Q: What does r2SCAN+D3(BJ) give for orthorhombic CClF₃ (No. 36) (at 3 GPa)?
A: The calculated E_g (direct) is 7.201 eV.

Q: What does PET-OMat-S (machine-learned potential) give for tetragonal ZrHfCu (No. 107)?
A: The elastic Debye temperature θ_D is 275.1 K.